With RPBE ΔSCF on r2SCAN+rVV10 geometries, we obtain for a Cl atom (bonded to Sn; one of 2 alike) of intact adsorbed SnCl4 on bare CoSi2(111), ending in a Si-Co-Si trilayer (coverage 0.91 per nm²) (remark: not checked against measurements; partly dissociated, with a bond stretched by over 18%; at best metastable, as a reacted form is lower) a Cl 2p3/2 binding energy shift relative to Cl bonded to Sn in gas-phase SnCl4 (work function of the adsorbate-free surface added) of -3.06 eV. With r2SCAN ΔSCF on r2SCAN+rVV10 geometries, we obtain for a Cl atom (in Cl3Si; bonded to Si, and to Hf of the surface; one of 2 alike) of reacted SiCl4 (split into Cl3Si (on Hf and O) and Cl (with no bond to the surface)) on hydroxylated m-HfO2(-111) termination (per nm²: 2.3 terminal OH, 2.3 μ-OH, 2.3 H2O) (0.76 nm⁻² coverage) (remark: not checked against measurements; other products may be lower) a Cl 2p3/2 BE shift (reference: Cl attached to Si in SiCl4 vapor) of -2.60 eV, an initial-state component of the Cl 2p3/2 binding energy shift with respect to Cl bound to Si in gaseous SiCl4 of -1.04 eV and a final-state relaxation contribution to the Cl 2p3/2 chemical shift from chlorine bonded to silicon in the free SiCl4 molecule of -1.56 eV. Calculations on a Cl atom (bonded to 3 Ta of the surface) of the adsorbed product of the step BCl3 → BCl2* + Cl* on bare (110)-oriented tantalum surface (0.81 nm⁻² coverage) with r2SCAN ΔSCF on r2SCAN+rVV10 geometries (remark: not checked against measurements; the product may have lower forms) yield a Cl 2p3/2 binding energy shift relative to Cl bonded to B in gas-phase BCl3 (work function of the adsorbate-free surface added) of -2.28 eV, a Cl 2p3/2 BE shift, initial-state part (adsorbate-free surface WF added, reference: Cl bonded to B in gas-phase BCl3) of 1.07 eV and a Cl 2p3/2 BE shift due to final-state effects, referenced to Cl bound to B in BCl3 vapor (WF of the adsorbate-free surface added to the BE) of -3.35 eV. With PBEsol ΔSCF on r2SCAN+rVV10 geometries, we obtain for a Cl atom (bonded to Si, and to Cu of the surface) of intact adsorbed SiMe3Cl on bare Cu(100) (coverage 0.99 per nm²) (remark: not checked against measurements) a core-level Cl 2p3/2 binding-energy shift (relative to Cl bonded to Si in gaseous SiMe3Cl, after adding the adsorbate-free surface's work function) of -0.84 eV. Calculations on a Cl atom (bonded to 3 W of the surface) of reacted HfCl4 (split into Cl3Hf (on O and W) and Cl (on W)) on (110) surface of tungsten with a 2×1 superstructure of oxygen in threefold hollows at half-monolayer coverage (0.88 nm⁻² coverage) with RPBE ΔSCF on r2SCAN+rVV10 geometries (remark: not checked against measurements; other products may be lower) yield a Cl 2p3/2 binding energy shift relative to Cl bonded to Hf in gas-phase HfCl4 (work function of the adsorbate-free surface added) of -1.84 eV. Calculations on a Cl atom (in Cl2HSi; bonded to Si; Cl-Si 2.03 Å) of reacted SiHCl3 (split into Cl2HSi (on O) and Cl (on Zn)) on fluorinated wurtzite ZnO(10-10) slab, 11.9 F per nm² (0.75 nm⁻² coverage) with r2SCAN ΔSCF on r2SCAN+rVV10 geometries (remark: not checked against measurements; the surface is metastable, as it has a lower form; other products may be lower) yield a Cl 2p3/2 BE shift (reference: Cl attached to Si in SiHCl3 vapor) of 0.10 eV, an initial-state component of the Cl 2p3/2 binding energy shift with respect to Cl bound to Si in gaseous SiHCl3 of 1.29 eV and a final-state relaxation contribution to the Cl 2p3/2 chemical shift from chlorine bonded to silicon in the free SiHCl3 molecule of -1.19 eV. Calculations on a Cl atom (bonded to Al; one of 2 alike) of intact adsorbed AlCl3 on bare Si0.5Ge0.5(100), with buckled dimers (p(2×2)) (coverage 0.82 per nm²) with r2SCAN ΔSCF on r2SCAN+rVV10 geometries (remark: not checked against measurements; one random arrangement of the alloy) yield a Cl 2p3/2 BE shift (reference: Cl attached to Al in AlCl3 vapor) of -2.52 eV, an initial-state component of the Cl 2p3/2 binding energy shift with respect to Cl bound to Al in gaseous AlCl3 of -0.91 eV and a final-state relaxation contribution to the Cl 2p3/2 chemical shift from chlorine bonded to aluminum in the free AlCl3 molecule of -1.61 eV. Calculations on a Cl atom (bonded to Si; Cl-Si 2.13 Å) of intact adsorbed SiCl4 on Si(100)-(2×1), with one NH2 and one H on each dimer, and every NH2 on the same side of the row (coverage 0.85 per nm²) with HSE06 ΔSCF on r2SCAN+rVV10 geometries (remark: not checked against measurements) yield a Cl 2p3/2 BE shift (reference: Cl attached to Si in SiCl4 vapor) of -3.58 eV. With PBEsol ΔSCF on r2SCAN+rVV10 geometries, we obtain for a Cl atom (in AlCl2; bonded to Al, and to Al of the surface) of the adsorbed product of the step AlCl3 → AlCl2* + Cl* on bare (111)-oriented aluminum surface (0.91 nm⁻² coverage) (remark: not checked against measurements; the product may have lower forms) a Cl 2p3/2 binding energy shift relative to Cl bonded to Al in gas-phase AlCl3 (work function of the adsorbate-free surface added) of -3.19 eV. Calculations on a Cl atom (in Cl4Si2; bonded to Si; one of 4 alike) of the adsorbed product of the step N-Si(SiCl3)Cl2* + H → N-Si(SiCl3)Cl* + HCl (earlier: Si2Cl6 binds at N-H and loses Cl as HCl; SiCl3 = trichlorosilyl) on (0001) surface of β-Si3N4 with NH2 and NH coverages of 6.0 and 6.0 nm⁻² (0.67 nm⁻² coverage) with r2SCAN ΔSCF on r2SCAN+rVV10 geometries (remark: not checked against measurements; the product may have lower forms) yield a Cl 2p3/2 BE shift (reference: Cl attached to Si in Si2Cl6 vapor) of -1.93 eV, an initial-state component of the Cl 2p3/2 binding energy shift with respect to Cl bound to Si in gaseous Si2Cl6 of -1.07 eV and a final-state relaxation contribution to the Cl 2p3/2 chemical shift from chlorine bonded to silicon in the free Si2Cl6 molecule of -0.86 eV. Calculations on a Cl atom (bonded to 3 La of the surface) of reacted Si2Cl6 (split into Cl4Si2 (on La and O) and 2 × Cl (on La)) on pristine (0001) facet of hexagonal-phase La2O3 (0.83 nm⁻² coverage) with HSE06 ΔSCF on r2SCAN+rVV10 geometries (remark: not checked against measurements; other products may be lower; a little less sure, as it converged slowly) yield a Cl 2p3/2 BE shift (reference: Cl attached to Si in Si2Cl6 vapor) of -4.01 eV. Calculations on a Cl atom (in Cl3Si; bonded to Si; one of 3 alike) of the adsorbed product of the step O-H* + SiCl4 → O-SiCl3* + HCl on hydroxylated anatase TiO2(001) surface (4.7 terminal OH/nm²) (0.78 nm⁻² coverage) with HSE06 ΔSCF on r2SCAN+rVV10 geometries (remark: not checked against measurements; the real surface's full reconstruction is left out; the product may have lower forms) yield a Cl 2p3/2 BE shift (reference: Cl attached to Si in SiCl4 vapor) of -1.11 eV.